Computed values

SnRu2Y5 in #140 / r²SCAN / number of 4d electrons per yttrium atom in filled states 1.9 / occupied Y 4d band centre relative to EF -1.91 eV / number of 4d electrons per ruthenium atom in filled states 7.6 / occupied Ru 4d band centre relative to EF -1.90 eV / number of 5s electrons per tin atom in filled states 1.4 / occupied Sn 5s band centre relative to EF -7.65 eV
CoPrSi in #129 / r²SCAN / number of 5d electrons per praseodymium atom in filled states 2.4 / occupied Pr 5d band centre relative to EF -2.02 eV / number of 3d electrons per cobalt atom in filled states 7.9 / occupied Co 3d band centre relative to EF -2.09 eV / number of 3p electrons per silicon atom in filled states 3.0 / occupied Si 3p band centre relative to EF -3.03 eV
Zr2FeNiSb2 in R3m / r²SCAN / number of 4d electrons per zirconium atom in filled states 3.2 / DOS-weighted average of E − E_VBM over occupied Zr 4d states -2.15 eV / number of 3d electrons per iron atom in filled states 7.1 / DOS-weighted average of E − E_VBM over occupied Fe 3d states -0.95 eV / number of 3d electrons per nickel atom in filled states 8.9 / DOS-weighted average of E − E_VBM over occupied Ni 3d states -2.26 eV
Pd7ScGe2 in #139 / r²SCAN / number of 3d electrons per scandium atom in filled states 1.7 / occupied Sc 3d band centre relative to EF -2.73 eV / number of 4d electrons per palladium atom in filled states 9.3 / occupied Pd 4d band centre relative to EF -3.28 eV / number of 4s electrons per germanium atom in filled states 1.4 / occupied Ge 4s band centre relative to EF -9.48 eV